DFT results

formula & system & method & remark & shortest central atom–ligand distance d(V–Cl) [Å] & longest centre–ligand distance r$_{max}$(V–Cl) [Å] & d(V–N) [Å] & smallest chlorine–vanadium–chlorine angle [degrees] & largest chlorine–vanadium–chlorine bond angle [degrees] & minimum Cl-V-N angle [degrees] \\
\hline
gaseous VCl3(NEt2)⁺ & singlet, cation of: trichloro(diethylamido)vanadium & ωB97X-D3(BJ) & the ion is at best metastable & 2.064 & 2.089 & 1.717 & 110 & 112 & 106 \\